Calculated properties

| Formula | Space group | System | Method | Remark | Electron effective mass m* [m_e] |
|---|---|---|---|---|---|
| C$_3$H$_9$ClSn | P2$_1$/m | at 2 GPa | mBJ | - | 1.64 |
| C$_{10}$H$_{15}$N$_3$O$_8$ | P1 | - | rVV10 | doubtful | 4.36 |
| XeC$_2$O$_4$F$_2$ | C2/m | - | rVV10 | - | 2.28 |
| Hf$_3$SnS$_5$Se$_3$ | P3m1 | - | rev-vdW-DF2 | - | 0.52 |
| CClN | Imm2 | - | TASK | - | 1.27 |
| C$_{17}$H$_{22}$B$_{10}$ | P-1 | at 2 GPa | LDA | - | 3.52 |
| Sr2AlNbO6 | Fm-3m | +0.75% biaxial strain in the (111) plane | HSE | doubtful: the result may have an error that comes from the set-up or the analysis | 0.90 |
| sulphur dioxide (SO$_2$) | Aea2 | at 1.5 GPa | rev-vdW-DF2 | - | 2.05 |